First-principles data

Crystal; Symmetry; Method; Mean bond length between the Ta site and its 12 nearest neighbours [Å]
RuTa3; P2_1/m; r2SCAN meta-GGA; 2.940